Calculated properties

formula & symmetry & method & calculated bandgap [eV] \\
\hline
KBaMnCl5 & C2/c & HSE06 & 5.6 \\
Ca2GeAs2 & P21/c & r2SCAN & 0.7 \\
Cs4Cu6S5 & P31m & HSE06 & 3.0 \\
Sc2NiAg & P4/mmm & r2SCAN & 0.0 \\